Calculated properties

reaction CH2C* → CH2* + C* on Al-terminated D023-ZrAl3(110) by RPBE//rev-vdW-DF2 (remark: not checked against measurements) → ΔE of reaction with adsorbates at infinite separation 0.13 eV
hydroxylated m-ZrO2(-111) surface bearing 2.3 terminal and 2.3 bridging OH plus 2.3 H2O per nm², reaction O-H* + InMe3 → O-InMe2* + CH4 (first ligand exchange), surface cell area 1.33 nm² by RPBE//r2SCAN+rVV10 (remark: not checked against measurements) → net reaction energy including product desorption, from separated reactants to separated products -1.35 eV, E_rxn with the gaseous product still adsorbed, relative to the separated reactants -1.23 eV, energy of desorption of the gaseous product -0.12 eV